Simulation summary

hexagonal Y$_{2}$SiBr in P6$_{3}$/mmc / r²SCAN / ρ$_{calc}$: 4.49 g/cm3 / energy relative to competing phases: 79 meV per atom / E$_{coh}$ per atom: 4.76 eV per atom / density of states at the Fermi energy: 0.44 per eV per atom
cubic Al$_{6}$CaLi in Fm$\bar{3}$m / r²SCAN / magnetic moment per atom: 0.00 μB/atom
perovskite PdCaH$_{3}$ in Pm$\bar{3}$m / PBEsol, Reuss's bound at 300 K / PBEsol-calculated K$_{Reuss}$ at 300 K: 90 GPa
tetragonal HfK$_{2}$Cl$_{6}$ in I4/m / r²SCAN+rVV10 / ρ$_{calc}$: 3.21 g/cm3 / energy relative to competing phases: -100 meV per atom / E$_{coh}$ per atom: 4.14 eV per atom
cubic AlCu in Pm$\bar{3}$m / a learned potential, harmonic, on a structure that the potential relaxed and DFT didn't / MLIP-predicted lowest ω$_{opt}$(Γ) (< 0 if imaginary): 247 cm-1 / highest Γ-point phonon frequency without LO-TO splitting (machine-learning potential): 247 cm-1 / minimum phonon frequency over cell-doubling q-points with a machine-learned interatomic potential (negative values denote imaginary frequencies): -62 cm-1 / largest imaginary phonon frequency from a machine-learning potential (given as negative, 0 if none): -62 cm-1 / MLIP maximum phonon frequency: 316 cm-1
CsKP3 in Fmmm / PBE / ρ$_{calc}$: 2.70 g/cm3 / energy relative to competing phases: 6 meV per atom / E$_{coh}$ per atom: 2.88 eV per atom
rhombohedral NbLiS$_{2}$ in R3m / HSE06 / calculated smallest direct gap: 2.02 eV
AgH3F4 in R-3 / r²SCAN+D4 / electron density-of-states effective mass: 0.64 m0 / minimum energy separation to the next conduction band for states near the CBM: 4.27 eV / electron effective mass in the lightest direction: 0.62 m0 / heaviest principal electron mass: 0.72 m0 / splitting between the lowest and next conduction bands at the conduction band minimum: 4.58 eV / valence-band DOS effective mass: 21.56 m0